Computed values

the study of adsorption in HSE06+D4 (starting from r²SCAN+rVV10's structures) gives the (001) surface of SrIn2O4 (Pnma) a CO adsorption energy (HSE06+D4) of -0.54 eV. the study of adsorption in HSE06+D4 (starting from r²SCAN+rVV10's structures) predicts that the (10-10) surface plane of Nb3Te4 (P63/m) (slab: large) has a CO adsorption energy (HSE06+D4) of -2.62 eV. the study of adsorption in HSE06+D4 (starting from r²SCAN's structures) gives the (10-14) surface plane of dolomite-type SrSn(BO3)2 a CO adsorption energy (HSE06+D4) of -0.32 eV. the study of adsorption in HSE06+D4 (starting from r²SCAN+rVV10's structures) predicts that the (102) surface plane of CdZnTe2 (I-42d) has a CO adsorption energy (HSE06+D4) of -0.34 eV.